DFT results

compound  theory  remark  theoretical optical band gap Eg from the Tauc plot [eV]  refractive index (633 nm)
amorphous Si₀.₇B₀.₁₆Ca₀.₁₄OxNy (N/(N+O) = 0.61)  r²SCAN with HSE06's shift  a learned potential made the glass  4.86  1.802